Compound & Case & Theory & Remark & d(Si–Cl) of the new bond in the product [Å] \\
\hline
H-terminated Si0.5Ge0.5(100)-(2×1) (one H per dimer atom) & reaction Si-H* + SiHCl3 → Si-Cl* + SiH2Cl2, A = 1.22 nm² per cell & r2SCAN+rVV10 & one random arrangement of the alloy & 2.08 \\